Simulation summary

r2SCAN meta-GGA predicts that Fe3As (space group Pm-3n, No. 223) has a lattice parameter a of 4.625 angstrom.
HSE06 hybrid DFT gives AlLa3O6 (space group Cmc21, No. 36) a lattice parameter a of 9.356 angstrom, a unit cell dimension b of 11.77 angstrom and a cell parameter along the c axis of 5.619 angstrom.
GGA-PBEsol gives KHBrI (space group Pm, No. 6) a lattice parameter a of 4.831 angstrom, a unit cell dimension b of 4.650 angstrom and a cell parameter along the c axis of 6.789 angstrom.
HSE06 hybrid DFT gives Ti3Ba4O10 (space group Fmm2, No. 42) a lattice parameter a of 5.691 angstrom, a unit cell dimension b of 29.03 angstrom and a cell parameter along the c axis of 5.719 angstrom.